Computed values

Q: What does PBEsol give for a (001)-cut slab of HfNi (roughly 8 Å in thickness, outermost Hf sites occupied by Ti)?
A: The work function is 4.20 eV.